| Formula | System | Method | Remark | Quadrupole coupling C_Q of ¹¹⁵In [MHz] |
|---|---|---|---|---|
| InGaZnO4 (amorphous) | In atom (bonded to 6 O at 2.10 to 2.40 Å), quenched structure 5, no defects | r²SCAN with semicore states | such values missed their lab check, which had only other elements; a learned potential made the glass | -244 |